Si₂CN₄ (Aea2), interstitial Ru atom (Ruᵢ) / r2SCAN with HSE06 band edges (remark: a lower state may be missing; less sure for a partly filled d or f shell; a charge may not be stable; an unsure finite-size correction; the carriers may be the host's own; the host's gap may be too narrow) / (+3/+2) thermodynamic transition level above the valence band edge 0.21 eV / (+3/+2) thermodynamic transition level below the conduction band edge 5.56 eV